Simulation summary

HSE06 with spin-orbit coupling where it matters, at 300 K run on Sr3Cd2Sb2F4 in I4/mmm finished: HSE06 density-of-states hole mass m_dh = 0.83 m_0